Calculated properties

Q: What does r2SCAN+rVV10 give for the reaction HCl(g) → Cl* + H* (dissociative adsorption) at two atoms of one trimer (bare As and bare As) on clean (111)B surface of GaAs with 2×2 reconstruction (1.66 nm² slab cell)?
A: The zero-point vibrational energy (ZPVE) correction to the barrier height, measured from the adsorbed state is -0.03 eV, the ZPE correction to the transition state energy, referenced to the separated reactants is 0.00 eV, the ΔE_ZPE of adsorption, prior to reaction is 0.03 eV and the difference in zero-point energy between the product and the separated reactants (product minus reactants) is 0.03 eV.

Q: What does ωB97M-V//r2SCAN+rVV10 give for the reaction O-H* + Zr(NMe2)4 → O-Zr(NMe2)3* + HNMe2 (first ligand exchange) on m-HfO2(-111) carrying 2.3 terminal OH/nm², 2.3 bridging OH/nm² and 2.3 H2O/nm² (1.31 nm² slab cell) (remark: r2SCAN+rVV10 missed its lab check on barriers; a barrierless path may exist; other bonds change too)?
A: The activation energy from the adsorbed state is 0.03 eV, the transition-state energy relative to the separated reactants is -1.66 eV and the E_b,rev referenced to the adsorbed products is 0.36 eV.